Q: What does HSE06 at r²SCAN's lattice give for B on Al's site next to a vacancy of Al in wurtzite AlN (P63mc) (charge -1, C1 symmetry)?
A: The defect bond length d_B-N (shortest) is 1.591 Å.